According to r2SCAN+rVV10, a gain peak (mostly the O-H stretch of hydrogen-bonded OH bonded to Si) in the infrared difference spectrum (after less before, reacting groups only, field normal to the surface, 20 cm-1 line width) of the step Mo(CO)6 → Mo(CO)5* + CO on low-cristobalite SiO2(101) (single-silanol coverage: 4.9 nm⁻²) (1.6 nm² cell) (remark: such values missed their lab check in r2SCAN+rVV10; the product may have lower forms) has a harmonic wavenumber of 3715 cm-1.
At the rev-vdW-DF2 level, the band of the Mo-Cl stretch of Cl bonded to Mo (mixed with the motion of the slab's own bonds; one mode per cell) at the reacting site after the step MoO2Cl2 → MoO2Cl* + Cl* on bare buckled-dimer Si(100)-p(2×2) surface (1.2 nm² cell) (remark: the product may have lower forms; less sure, as it couples to atoms that were held) shows a harmonic wavenumber of 375 cm-1.
According to r2SCAN+rVV10, the band of the antisymmetric C-H stretch of CH3 bonded to Si (2 modes per cell) at the reacting site before the step Cl* + SiMe3* → SiMe3Cl (earlier: SiMe3Cl dissociates at its bond to Cl) on bare Ru(0001) (1.0 nm² cell) (remark: such values missed their lab check in r2SCAN+rVV10) has a harmonic wavenumber (intensity-weighted mean) of 3085 cm-1, an anharmonic wavenumber (Morse estimate) of 2956 cm-1 and a harmonic wavenumber with D in place of H of 2281 cm-1.
According to PBEsol, the band of the Ge-H stretch of GeH bonded to three Ge (8 modes per cell) on H-saturated Ge(100)-2×1 (two H per dimer, one on each Ge) (1.3 nm² cell) has a harmonic wavenumber (intensity-weighted mean) of 1999 cm-1.
According to PBEsol at r2SCAN's lattice, a Ti–H defect pair (Ti(Si)–H(i)) in beta-silicon nitride (charge -1, Cs symmetry, local vibrational mode: the 2nd highest of 8) has a harmonic wavenumber of 1612 cm-1.
At the PBEsol at r2SCAN's lattice level, a N–H defect pair (N(O)–H(i)) in zinc oxide (ZnO) (charge 0, Cs symmetry, local vibrational mode: the 2nd highest of 3, a bend or wag of H across its bond to N) shows a harmonic wavenumber of 801 cm-1.
According to r2SCAN, a C–H defect pair (C(Al)–H(i)) in alpha-alumina (No. 167) (charge +2, C1 symmetry, local vibrational mode: the 5th highest of 6, a bend or wag of H across its bond to O) (remark: may depend on the cell's size and k-points) has a harmonic wavenumber of 1134 cm-1 and a harmonic wavenumber (¹⁸O in place of ¹⁶O at an O 1.01 Å from the defect's H) of 1131 cm-1.
At the PBEsol level, the band of the rock of NH2 bonded to Si (mixed with the bend of OH bonded to Si; the lower in wavenumber of 2 such; one mode per cell) on a-Si2N2O surface model with a mixed termination of NH2 at 1.7/nm², OH at 3.4/nm² and NH at 3.4/nm² (1.2 nm² cell) (remark: such values missed their lab check in r2SCAN+rVV10; one small patch, and a learned potential made the glass) shows a harmonic wavenumber of 833 cm-1.